Computed values

With r2SCAN, we obtain for D022 NbAl3 (space group I4/mmm) a density of states within about 0.4 eV of the Fermi energy of 0.154 states/eV per atom and a largest normal-mode wavenumber at the simulation cell's Brillouin-zone center of 367.0 1/cm. Calculations on SrAl2 (space group Imma) with LDA yield a density of states within about 0.4 eV of the Fermi energy of 0.373 states/eV per atom. With r2SCAN+rVV10, we obtain for Ti2Bi5O12 (space group C2/m) a density of states within about 0.4 eV of the Fermi energy of 0.152 states/eV per atom. Calculations on PtNiCu2 (space group Pmm2) with HSE06 yield a density of states within about 0.4 eV of the Fermi energy of 0.290 states/eV per atom, a spin polarization near the Fermi level of -18.80 % and a largest atomic spin magnetic moment of 0.974 μB. Calculations on ordered LaZnAl2Si0.5Ge0.5 (space group Amm2) with optB88-vdW yield a density of states within about 0.4 eV of the Fermi energy of 0.467 states/eV per atom and a mixing energy relative to LaZnAl2Si and LaZnAl2Ge in the I4mm structure of 0.083 meV per atom. With MS1, we obtain for A15 Nb3Bi a density of states within about 0.4 eV of the Fermi energy of 0.600 states/eV per atom. With HSE06, we obtain for YMnRuGe2 (space group F222) a density of states within about 0.4 eV of the Fermi energy of 0.314 states/eV per atom, a spin polarization near the Fermi level of -0.58 % and a largest atomic spin magnetic moment of 3.923 μB. With HISS, we obtain for Co2Al2GaSi (space group Imma) (remark: doubtful: the run may have ended in a false, metastable or unconverged electronic or spin state) a density of states within about 0.4 eV of the Fermi energy of 0.173 states/eV per atom, a spin polarization near the Fermi level of 4.86 % and a largest atomic spin magnetic moment of 0.035 μB. Calculations on Hf7ZrAl4 (space group Cm) with HISS yield a density of states within about 0.4 eV of the Fermi energy of 0.386 states/eV per atom and a mixing energy relative to Zr2Al and Hf2Al in the P-62m structure of 2.866 meV per atom. With WC, we obtain for Co4NiPtGa6 (space group I4/mmm) (at 15 GPa) a density of states within about 0.4 eV of the Fermi energy of 0.399 states/eV per atom. Calculations on BeZnPb2SbPAs2 (space group P1) with r2SCAN yield a density of states within about 0.4 eV of the Fermi energy of 0.101 states/eV per atom, a largest normal-mode wavenumber at the simulation cell's Brillouin-zone center of 521.0 1/cm and a mixing energy relative to BeZnPb2P2As2 and BeZnPb2Sb2As2 in the P1 structure of 12.54 meV per atom. Calculations on ordered Ba0.5Sr0.5PdGe3 (space group Amm2) with WC yield a density of states within about 0.4 eV of the Fermi energy of 0.339 states/eV per atom. With r2SCAN, we obtain for Ca2Ag (space group I4/mcm) a density of states within about 0.4 eV of the Fermi energy of 0.733 states/eV per atom. With HSE06, we obtain for Li2AgCu2 (space group I4/mmm) a density of states within about 0.4 eV of the Fermi energy of 0.239 states/eV per atom and a largest normal-mode wavenumber at the simulation cell's Brillouin-zone center of 388.1 1/cm. With HSE06, we obtain for B2 YAl a density of states within about 0.4 eV of the Fermi energy of 0.323 states/eV per atom. With HSE06, we obtain for Ga3Al4P6Bi (space group R3m) a density of states within about 0.4 eV of the Fermi energy of 0.075 states/eV per atom. Calculations on TaMnRu2 (space group P4/mmm) with PBEsol yield a density of states within about 0.4 eV of the Fermi energy of 0.599 states/eV per atom, a spin polarization near the Fermi level of 36.01 % and a largest atomic spin magnetic moment of 3.315 μB. Calculations on AgSnSb (space group Ima2) with HSE06 (remark: doubtful: the k-mesh, or the interpolation on it, may be too coarse) yield a density of states within about 0.4 eV of the Fermi energy of 0.398 states/eV per atom and a largest normal-mode wavenumber at the simulation cell's Brillouin-zone center of 147.2 1/cm. Calculations on Ti2Pb (space group Cmcm) with vdW-DF3-opt2 yield a density of states within about 0.4 eV of the Fermi energy of 1.077 states/eV per atom. Calculations on Rb2AuBr3Cl (space group Amm2) with r2SCAN yield a density of states within about 0.4 eV of the Fermi energy of 0.334 states/eV per atom. Calculations on Zr2TiTe2 (space group Cmcm) with r2SCAN+D3(BJ) yield a density of states within about 0.4 eV of the Fermi energy of 0.636 states/eV per atom, a largest normal-mode wavenumber at the simulation cell's Brillouin-zone center of 237.6 1/cm and a mixing energy relative to Zr3Te2 and Ti3Te2 in the I4/mmm structure of 40.32 meV per atom. Calculations on Rh3Pd3Zn3InGa2 (space group Cmm2) with HSEsol yield a density of states within about 0.4 eV of the Fermi energy of 0.247 states/eV per atom and a mixing energy relative to RhPdZnGa and RhPdZnIn in the P4mm structure of 17.69 meV per atom. Calculations on SnPbGe2Te6 (space group P312) with r2SCAN+rVV10 yield a density of states within about 0.4 eV of the Fermi energy of 0.304 states/eV per atom and a largest normal-mode wavenumber at the simulation cell's Brillouin-zone center of 271.8 1/cm. Calculations on Sr2Ni2In3Sn3 (space group C2) with HSEsol yield a density of states within about 0.4 eV of the Fermi energy of 0.325 states/eV per atom and a mixing energy relative to SrNiSn3 and SrNiIn3 in the I4mm structure of -20.40 meV per atom.